DFT results

r2SCAN with the RPA's correction gives a neutral Ga vacancy in LiSc3Rh8Ga4 (Pm-3m) a formation energy of a neutral Ga vacancy including the random phase approximation correction of 4.50 eV. r2SCAN with the RPA's correction gives a neutral vacancy on the Ga sublattice in zinc-blende gallium arsenide a formation energy of a neutral Ga vacancy including the random phase approximation correction of 3.83 eV.